Simulation summary

## TlAlPAs (Pmm2)
DFT-PBE results
remark: without LO-TO splitting
maximum zone-center phonon frequency (no LO-TO splitting): 382 1/cm

## Hf₂SSeTe₂ (P3m1), P3m1 chemical order, 10% hetero-pairs
r²SCAN+rVV10 results
remark: doubtful: it includes the strain energy of another functional's geometry
energy difference ΔE with respect to the P3m1 arrangement having 20% dissimilar-atom pairs: 2.964 meV per atom